{"compound": "Cd₂SeTe", "space_group": "P4̄m2", "system": "+3% strain along [100], no Poisson relaxation", "method": "DFT (PBEsol)", "wavenumber of the lowest-lying optical phonon at the Brillouin zone centre (negative if imaginary) [1/cm]": 40.91}
{"compound": "Ag₂UO₄", "space_group": "Cmmm", "method": "DFT (PBEsol)", "wavenumber of the lowest-lying optical phonon at the Brillouin zone centre (negative if imaginary) [1/cm]": -28.90}
{"compound": "Fe₄InGaN₂", "space_group": "P6̄m2", "method": "DFT (PBEsol)", "wavenumber of the lowest-lying optical phonon at the Brillouin zone centre (negative if imaginary) [1/cm]": 72.41}
{"compound": "As₂Se₃", "system": "sheet", "method": "r2SCAN meta-GGA", "wavenumber of the lowest-lying optical phonon at the Brillouin zone centre (negative if imaginary) [1/cm]": 30.76}
{"compound": "Hf₂FeCd", "space_group": "P4/mmm", "method": "DFT (PBEsol)", "wavenumber of the lowest-lying optical phonon at the Brillouin zone centre (negative if imaginary) [1/cm]": 57.12}
{"compound": "Cu₂RhAl₃", "space_group": "P4/mmm", "method": "BEEF-vdW", "wavenumber of the lowest-lying optical phonon at the Brillouin zone centre (negative if imaginary) [1/cm]": 110.0}
{"compound": "Si₂H₂Cl₄", "space_group": "P2₁/c", "system": "at 3 gigapascals", "method": "SevenNet-0+D3(BJ) (machine-learned potential)", "wavenumber of the lowest-lying optical phonon at the Brillouin zone centre (negative if imaginary) [1/cm]": 38.91}
{"compound": "BeMgHgSe₃", "space_group": "Cm", "method": "MACE-MPA-0 (machine-learned potential)", "wavenumber of the lowest-lying optical phonon at the Brillouin zone centre (negative if imaginary) [1/cm]": 42.07}